Calculated properties

| formula | space group | system | theory | remark | net μ_spin per cell [μB] | maximum site-projected spin moment [μB] |
|---|---|---|---|---|---|---|
| CaV₂O₅ | Pmmn, no. 59 | Nb-for-vanadium substitution, Nb doping level: 25% | rVV10 | not the ground state; doubtful: the moment doesn't fit the electron count, so bands are partly filled on this k-mesh | 3.188 | 1.146 |
| PtBr₂I₂ | C2/m, no. 12 | S-for-Br substitution, substituted fraction x = 1/10 | r2SCAN0 | - | 1 | 0.549 |
| Ba₃Sb₂O | Pbam, no. 55 | Si-for-Sb substitution (site 1 of 2), substituted fraction x = 1/16 | HSE | - | 1 | 0.277 |
| Ba3NiO4 | R-3c | Zn substituting for Ni, 1 in 4 | r²SCAN | - | 6 | 1.394 |
| Sr₄Zn₃F₁₄ | P6̄2m, no. 189 | O-for-F substitution (site 4 of 4), substituted fraction x = 1/28 | r²SCAN | - | 1 | 0.445 |
| Al₇As₅Sb₂ | R3m, no. 160 | Ge-for-Al substitution (site 7 of 7), substituted fraction x = 1/21 | GGA-PBEsol | doubtful | 0.244 | 0.033 |
| Mg₃Zn₃S₄Te₂ | P3m1, no. 156 | As-for-S substitution (site 2 of 4), substituted fraction x = 1/12 | r²SCAN | doubtful: the moment doesn't fit the electron count, so bands are partly filled on this k-mesh | 0.502 | 0.069 |
| MnB2GeO6 | R-3 | Sn substituting for B, 1 in 8 | PBEsol+U | doubtful: the moment doesn't fit the electron count, so bands are partly filled on this k-mesh | 20.11 | 4.663 |
| LiBaBO3 | P21/c | Zn substituting for B, 25% Zn | mBJ | - | 1 | 0.546 |
| CuSeO₄ | P1̄, no. 2 | N-for-O substitution (site 2 of 4), substituted fraction x = 1/24 | DFT-LDA | doubtful | 0.992 | 0.536 |
| TeO2 | P212121 | Ni substituting for Te, 25% Ni | MS1 | - | 2 | 1.671 |
| CaZrGeO₅ | P1̄, no. 2 | Lu-for-Zr substitution (site 2 of 2), substituted fraction x = 1/4 | r²SCAN | - | 1 | 0.271 |